{"formula": "Q³ α-cristobalite SiO2(101) surface (4.9 SiOH nm⁻²)", "case": "loss peak (mostly the O-H stretch of hydrogen-bonded OH bonded to Si; the lower in wavenumber of 2 such) in the infrared difference spectrum (after less before, reacting groups only, field normal to the surface, 20 cm-1 line width) of the step Hf-O-H* + GaMe3 → Hf-O-GaMe2* + CH4 (earlier: HfCl4 binds at O-H and loses Cl as HCl, then H2O replaces the grafted group's Cl with OH, releasing HCl (three times)), cell covering 1.6 square nanometres", "xc": "r2SCAN+rVV10", "remark": "such values missed their lab check in r2SCAN+rVV10; the product may have lower forms", "harmonic frequency [cm⁻¹]": 3331}